{"formula": "amorphous In-Ga-Zn oxide (In:Ga:Zn = 1:3:2)", "case": "Ga atom (bonded to 4 O at 1.82 to 1.89 Å) (the 3rd highest in coupling of 3 such), defect-free, quenched sample 1", "xc": "LAK on r2SCAN geometries", "remark": "such values missed their lab check; a learned potential made the glass", "⁷¹Ga quadrupole coupling constant (C_Q) [MHz]": 16.8}
{"formula": "aqueous [TiO(C2H6O7P2)(H2O)3] complex", "case": "distorted octahedral, singlet, ligand bound by 2 phosphoryl O, protonated at alcohol O and phosphoryl O ×2; ligand, in any protonation state: 1-hydroxyethane-1,1-diphosphonate", "xc": "B3LYP-D4/C-PCM with no outer waters", "bond length r(O-H) at the H bearing the most positive charge [Å]": 0.971, "zero-point energy (ZPE) [kJ/mol]": 489.9, "coordination number of Ti": 6}
{"formula": "gas-phase reaction Ti(NMe2)3(OtBu) → Ti(NMe2)3(OH) + Me2C=CH2", "xc": "ωB97M-V", "remark": "not checked against measurements", "ΔH^‡(298 K), single step [kJ/mol]": 245.7, "single-step Gibbs free energy barrier at 298 K and 1 bar [kJ/mol]": 245, "single-step Gibbs free energy barrier at 500 K and 1 bar [kJ/mol]": 244, "single-step Gibbs free energy barrier at 700 K and 1 bar [kJ/mol]": 243, "ΔS‡ (298 K, 1 bar), one step [J/(mol K)]": 3}
{"formula": "c-indium oxide", "case": "In vacancy (V_{In}), charge +1, spin 1, on the In site with 6 O at a mean 2.19 Å, about C1 symmetry, nucleus: O with 1 O at 1.31 Å and 1 In at 2.47 Å, 3.66 Å from the atom with the most spin, mean of 2 alike", "xc": "r2SCAN on HSE06 geometries", "remark": "a lower, rearranged state exists; the state is in doubt; in a test radical the isotropic part was over 25% off the all-electron value", "a_iso(¹⁷O) [MHz]": -35.0, "A_dip(¹⁷O) (A∥ = A_iso + 2A_dip) [MHz]": -40.9}
{"formula": "gas-phase dissociative electron attachment e⁻ + ZnH(NHtBu) → Zn(NHtBu)⁻ + H", "xc": "r2SCAN-D4//ωB97X-D3(BJ)", "remark": "not checked against measurements", "thermochemical threshold at 0 K [eV]": 2.19}
{"formula": "SiI2CH2CHCH2* fragmentation step giving CH2CHCH2* + SiI2* on a NiSi(111) slab with an Ni/Si mixed termination", "xc": "harmonic transition-state theory on r2SCAN+rVV10//rev-vdW-DF2", "remark": "the same calculation in rev-vdW-DF2 missed its lab check on barriers; the surface itself rearranges; a bond is so stretched that an adsorbate may be little more than its pieces; no saddle was found on the path", "log10 of the backward rate constant in site⁻¹ s⁻¹ at 300 °C and unit coverages": -5.0}
{"formula": "Os (osmium)", "sg": "P63/mmc", "case": "freestanding (10-10) thin film (t = 3.09 nm), 26 atomic layers, both surfaces Os-terminated and cleaved 0.79 Å above the next layer, T = 300 K, transport along [1-210]", "xc": "PBEsol + non-self-consistent spin-orbit coupling on rescaled r2SCAN geometries", "remark": "not checked against measurements; functionals differ widely on its moments", "ballistic conductance per unit width [G₀/nm]": 41.0, "area-normalized ballistic conductance [×10¹⁵ S/m²]": 1.03, "ballistic conductance per unit area normalised by its bulk value": 0.917, "conductivity ratio σ/σ_bulk assuming equal, constant relaxation times": 0.757}
{"formula": "the gas-phase dissociative ionization e⁻ + BMe2(OEt) → BMe(OEt)⁺ + CH3 + 2 e⁻", "xc": "r2SCAN-D4//ωB97X-D3(BJ)", "remark": "not checked against measurements", "thermochemical threshold at 0 K [eV]": 9.72}